{"compound": "In2Te3", "space_group": "Imm2", "method": "BEEF-vdW", "total-energy difference E − E_F-43m [meV atom⁻¹]": -37.65}